Formula	Case	Theory	Remark	Result
freestanding (001)-oriented ZrO2 thin film 6 cation layers thick, cut from the ferroelectric orthorhombic Pca2_1 phase	polar axis c, 1×2 cell, with 1 × (F⁻ added on the positive face and O replaced by F on the negative face) per 53 Å² cell	one-shot HSE06 on r²SCAN+rVV10 orbitals and geometries	not checked against measurements; includes the effect of the field from its faces' net charge; rough, as the bare film leaves this phase	surface charge-pair formation energy E_f with respect to the clean film (per pair, HF in, H2O out, favorable if negative) -1.540 eV
a free-standing (110) film of 6 cation layers cut from tetragonal (P42/nmc) HfO2	indexed on a 3.6 × 3.6 × 5.2 Å cell, with 2 × (O replaced by 2 F) on each face per 26 Å² cell	HSE06 on r²SCAN+rVV10 geometries	not checked against measurements; it may have no barrier to the lower form; the bare film was held to its symmetry; only metastable	ΔE per O → 2 F exchange vs. the bare slab (HF in, H2O out, negative if favorable) -2.654 eV; ΔIP vs. bare film (bulk VBM reference, mean of both surfaces) 0.05 eV